Calculations on Mg2Zn2Se3Te (space group Cm, monoclinic) with HSE06 yield a calculated minimum direct band gap of 2.401 eV and a mh* (harmonic average over directions) of 0.386 mₑ.

Calculations on a neutral Pd-on-Zn antisite in Ti2PdCu2Zn2 (space group R-3m) (28-atom cell, from the pure elements) with HSE06 (remark: doubtful: it includes the strain energy of another functional's geometry) yield a defect formation enthalpy ΔHf of -0.2 eV.

Calculations on a neutral hafnium vacancy in HfTiIr4Zn2 (space group P4/mmm, tetragonal) (32-atom cell) with HSE12s yield a density of states within about 0.4 eV of the Fermi energy of 0.247 states/eV per atom.

With vdW-DF2, we obtain for the (100) surface of ScZrIn (space group I4mm, tetragonal) (6.6 Å film) a density of states within about 0.2 eV of the Fermi energy of 1.484 states/eV per atom.

Calculations on the (110) surface of BaMnAs2O8 (space group C2/m, monoclinic) (8.9 Å film) with r2SCAN+rVV10 (remark: not the ground state) yield an electron affinity χ of 4.8 eV.

With r2SCAN+rVV10, we obtain for a neutral carbon antisite on the cadmium site in CdCoC2O6 (space group R-3, rhombohedral) (40-atom cell) a total spin moment per cell of 12 μ_B and a largest single-site spin moment (m_max) of 2.644 μ_B.

With PET-OMat-S (machine-learned potential), we obtain for V3Ru4Zn (space group R-3m, rhombohedral) (remark: without LO-TO splitting) a top zone-centre optical mode of 244 cm^-1.

With r2SCAN+SOC, we obtain for Pt2Bi3Te (space group P-3, trigonal) a density of states within about 0.4 eV of the Fermi energy of 0.454 states/eV per atom.

With r2SCAN+SOC, we obtain for the (100) surface of ZrTa2WC4 (space group I-4m2, tetragonal) (4.5 Å film) (remark: doubtful) a density of states within about 0.2 eV of the Fermi energy of 0.309 states/eV per atom.

With AM05, we obtain for platinum replacing nickel in Ru3IrNiAl5 (space group P4mm, tetragonal) (1 in 4) a density of states within about 0.4 eV of the Fermi energy of 0.499 states/eV per atom.

With HISS, we obtain for the (11-20) surface of Ra2AsI (space group R-3m, rhombohedral) (9.8 Å film) an electron affinity χ of 1.9 eV.

With r2SCAN-L, we obtain for a neutral titanium antisite on the aluminum site in TiAlTa2C4 (space group P2/m, monoclinic) (32-atom cell) a density of states within about 0.4 eV of the Fermi energy of 0.244 states/eV per atom.

Calculations on gold replacing zinc in LaZnC (space group C2/m, monoclinic) (1 in 8) with vdW-DF-C09 yield a density of states within about 0.4 eV of the Fermi energy of 0.690 states/eV per atom.

Calculations on Ba2MgH6 (space group Fm-3m, cubic) with PBE0 yield a calculated maximum gap around the Fermi energy of 4.110 eV and a calculated HOMO-LUMO energy gap ΔEHL of 4.110 eV.

Calculations on gallium replacing silicon in YAuSi (space group P6_3/mmc, hexagonal) (1 in 8) with r²SCAN yield a density of states within about 0.4 eV of the Fermi energy of 0.405 states/eV per atom.

With PBEsol+DMFT, we obtain for HfV2P (space group Cmcm, orthorhombic) a largest paramagnetic-state d-shell local moment at long times of 0.161 μ_B and a max. instantaneous d moment of 1.856 μ_B.

With PBEsol, we obtain for NiGeP3 (space group Cc, monoclinic) a Debye temperature (elastic) of 480.3 K.

With HSE06, we obtain for the (100) surface of Hf5C4N (space group C2/m, monoclinic) (4.7 Å film) a density of states within about 0.2 eV of the Fermi energy of 0.613 states/eV per atom.

Calculations on NiO2F (space group C222_1, orthorhombic) with SevenNet-0 (machine-learned potential) yield an atomic volume of 11 Å^3/atom.

Calculations on the (001) surface of Ca5Se4Te (space group I4/m, tetragonal) (9.0 Å film) with HSE12+SOC yield an electron affinity χ of 2.0 eV.

With mBEEF, we obtain for Ag substituting for Zn (next to 5 Pd, 1 Ti and 8 Zn) in TiPd2Zn3 (space group P4mm) (1 in 12) a density of states within about 0.4 eV of the Fermi energy of 0.463 states/eV per atom, a spin polarization near the Fermi level of 9.22 %, a total spin moment per cell of 3.089 μ_B and a largest single-site spin moment (m_max) of 0.679 μ_B.

Calculations on HfZr2TiN4 (space group P4mm, tetragonal) with r²SCAN yield a calculated Eg of 0.0 eV.

Calculations on the (001) surface of CsAuTe2Se (space group C2/c) (11.4 Å film) with HSE06 yield a surface formation energy of 0.1 J m⁻².

Calculations on the (010) surface of Sr2YSbO6 (space group P2_1/c, monoclinic) (11.7 Å film) with PBEsol yield an electron affinity χ of 3.4 eV.

With SevenNet-l3i5 (machine-learned potential), we obtain for ScBiSe3 (space group P21/m) (remark: without LO-TO splitting) a top zone-centre optical mode of 254 cm^-1.

Calculations on CsRb2K2LiBi2 (space group R-3m, rhombohedral) with AM05 (remark: doubtful: it includes the strain energy of another functional's geometry) yield a heat of formation of -0.4 eV per atom.

Calculations on a neutral cadmium vacancy (site 2 of 4) in MgCd2S3 (space group Cm, monoclinic) (36-atom cell, from the pure elements) with r²SCAN yield a defect formation enthalpy ΔHf of 4.7 eV.

With r2SCAN+SOC, we obtain for a neutral Y interstitial in YPt3P (space group Pm) (30-atom cell, from the pure elements) (remark: doubtful: it includes the strain energy of another functional's geometry) a defect formation enthalpy ΔHf of 1.0 eV.

Calculations on gallium replacing zinc (site 2 of 2) in CdZn2Te3 (space group C222_1, orthorhombic) (1 in 8) with r²SCAN yield a lattice parameter along the a axis of 6.327 Å, a unit-cell parameter b of 18.72 Å, a c of 6.312 Å, a doped-site bond distance d_avg, averaged over the 4 nearest neighbours of 2.786 Å and a ΔV_atom/V_atom of 1.612 %.

Calculations on bromine replacing tellurium (site 2 of 2) in Sn6S2SeTe3 (space group C2/m, monoclinic) (1 in 9) with r2SCAN+rVV10 (remark: doubtful: the cells may differ in a second way, such as a distortion that only some of them made, so their differences needn't come from the stated change) yield a substitution energy E_sub of -0.3 eV.

With rev-vdW-DF2, we obtain for Pt3Ag (space group P-6m2) a density of states within about 0.4 eV of the Fermi energy of 1.141 states/eV per atom.

Calculations on selenium replacing bromine (next to 2 Tl) in Cs2Tl3Br5 (space group C2/m, monoclinic) (1 in 15) with MS1 yield a total spin moment per cell of 0.999 μ_B and a largest single-site spin moment (m_max) of 0.319 μ_B.